DFT results

Formula  Symmetry  System  Method  Remark  Result
SrCoSi  P4/nmm, tetragonal  (100) surface plane, d<sub>slab</sub> = 9.7 Å  SevenNet-0 (machine-learned potential)  -  surface formation energy 0.80 J m⁻²
Zr<sub>6</sub>PtPd  Pm-3, cubic  titanium dopant on a zirconium site, 1/24 substitution  OFR2  doubtful: it includes the strain energy of another functional's geometry  substitution energy 0.09 eV